First-principles data

1. ZnMg₅O₆ in C2/m, No. 12, chlorine incorporated on the oxygen sublattice (next to 5 Mg and 1 Zn), substituted fraction x = 1/12: DFT-r2SCAN (remark: doubtful: it includes the strain energy of another functional's geometry) substitutional energy 6.99 eV
2. MoTaSe₂Te₂ in P3m1, No. 156, iodine incorporated on the tellurium sublattice (next to 3 Ta), substituted fraction x = 1/8: rev-vdW-DF2 substitutional energy -0.69 eV
3. Al₆C₃N₂ in R-3m, No. 166, sulfur incorporated on the nitrogen sublattice, substituted fraction x = 1/6: DFT-PBE (remark: doubtful) substitutional energy 1.57 eV
4. half-Heusler ZrCoSb in F-43m, Sn substituting for Sb, 1 in 8: DFT (LDA) (remark: doubtful: it includes the strain energy of another functional's geometry) substitutional energy 1.07 eV
5. Al₂YLaO₆ in R32, No. 155, germanium incorporated on the aluminum sublattice, substituted fraction x = 1/8: PET-OMat-S (machine-learned potential) substitutional energy 4.87 eV
6. ordered In₀.₂Al₀.₈As₀.₈Sb₀.₂ in Imm2, No. 44, zinc incorporated on the aluminum sublattice (site 2 of 4), substituted fraction x = 1/12: PET-OMAD-S (machine-learned potential) substitutional energy 0.61 eV
7. GaAlAsSb in R3m, Zn substituting for Al, 1 in 7: DFT-PBE (remark: doubtful: it includes the strain energy of another functional's geometry) substitutional energy 0.50 eV
8. PtIr₃ in Cmmm, No. 65, silver incorporated on the platinum sublattice, substituted fraction x = 1/8: MACE-MPA-0 (machine-learned potential) substitutional energy 1.18 eV
9. Ga₄In₂P₃Sb₃ in Pmm2, No. 25, cadmium incorporated on the indium sublattice, substituted fraction x = 1/4: DFT-PBEsol substitutional energy 0.15 eV
10. Ti2CO2 in I-4m2, P substituting for C, 1 in 5: DFT (LDA) (remark: doubtful: it includes the strain energy of another functional's geometry) substitutional energy -1.85 eV
11. MoTaS₂Te₂ in P3m1, No. 156, arsenic incorporated on the sulfur sublattice (next to 3 Mo), substituted fraction x = 1/8: MACE-MPA-0 (machine-learned potential) (remark: doubtful: it includes the strain energy of another functional's geometry) substitutional energy 1.30 eV
12. TiLi₂F₆ in P4₂/mnm, No. 136, bismuth incorporated on the titanium sublattice, substituted fraction x = 1/4: DFT-r2SCAN substitutional energy 8.22 eV
13. ordered Sn₀.₅Ge₀.₅ in P3m1, No. 156, gallium incorporated on the tin sublattice (site 3 of 4), substituted fraction x = 1/16: DFT-r2SCAN (remark: doubtful) substitutional energy -0.19 eV
14. TaNbC2 in P-3m1, Mo substituting for Nb, 1 in 8: DFT-PBE substitutional energy 1.09 eV
15. willemite-II Si₃N₄, bismuth incorporated on the silicon sublattice, substituted fraction x = 1/12: DFT-PBEsol substitutional energy 6.86 eV
16. GeSi3O8 in C2, Ga substituting for Si (site 1 of 2), 1 in 12: PET-OMat-S (machine-learned potential) substitutional energy 4.78 eV
17. hexagonal Li₃Sb, lead incorporated on the lithium sublattice (9-fold site), substituted fraction x = 1/18: DFT-PBEsol substitutional energy 1.86 eV
18. AlGaInAs₃ in Pmm2, No. 25, tin incorporated on the aluminum sublattice, substituted fraction x = 1/4: DFT (LDA) (remark: doubtful) substitutional energy 1.41 eV
19. ordered W₀.₅Mo₀.₅SSe in P-6m2, No. 187, bismuth incorporated on the molybdenum sublattice, substituted fraction x = 1/4: PBE+D3(BJ) substitutional energy 5.26 eV
20. MoWC in I-4m2, No. 119, phosphorus incorporated on the carbon sublattice (next to 2 Mo and 4 W), substituted fraction x = 1/10: DFT-PBEsol substitutional energy 2.15 eV
21. NbP in I41md, Se substituting for P, 1 in 18: DFT-r2SCAN (remark: doubtful: it includes the strain energy of another functional's geometry) substitutional energy 0.41 eV
22. In₆PAs₅ in P3m1, No. 156, selenium incorporated on the arsenic sublattice (site 2 of 5), substituted fraction x = 1/20: MACE-MPA-0 (machine-learned potential) substitutional energy -0.24 eV
23. SrTiGeO5 in P21/c, Ga substituting for Ge, 1 in 4: DFT-r2SCAN (remark: doubtful: it includes the strain energy of another functional's geometry) substitutional energy 1.83 eV
24. Al3NO3 in R-3m, Ge substituting for N, 1 in 4: DFT-r2SCAN (remark: doubtful: it includes the strain energy of another functional's geometry) substitutional energy 9.93 eV
25. AlN in F-43m, S substituting for N, 1 in 27: DFT-PBE substitutional energy 3.30 eV
26. In3P2Sb in P3m1, Te substituting for P (site 1 of 2), 1 in 8: DFT (LDA) (remark: doubtful) substitutional energy 0.26 eV
27. BiInNi₃ in P-6m2, No. 187, cadmium incorporated on the indium sublattice, substituted fraction x = 1/6: DFT (LDA) (remark: doubtful: it includes the strain energy of another functional's geometry) substitutional energy 0.63 eV
28. InAl2P2As in P3m1, O substituting for P (next to 1 Al and 3 In), 1 in 8: DFT-PBEsol (remark: doubtful) substitutional energy -1.68 eV
29. AlInCdO₄ in R3m, No. 160, mercury incorporated on the indium sublattice, (0001) biaxial strain ε_∥ = +1.5% (ordered-cell indexing), 1 of 4 sublattice sites: SevenNet-0 (machine-learned potential) substitutional energy 4.03 eV
30. Al₆CuNi₂Pt in P3m1, No. 156, cadmium incorporated on the aluminum sublattice (next to 6 Ni), substituted fraction x = 1/18: DFT-PBEsol (remark: doubtful) substitutional energy 1.40 eV
31. SnHfS₂Se₂ in Pm, No. 6, lanthanum incorporated on the hafnium sublattice, substituted fraction x = 1/4: PBE+D3(BJ) substitutional energy -0.05 eV
32. stannite Cu2CdSnS4 in I-42m, N substituting for S, 1 in 16: DFT-r2SCAN substitutional energy 2.58 eV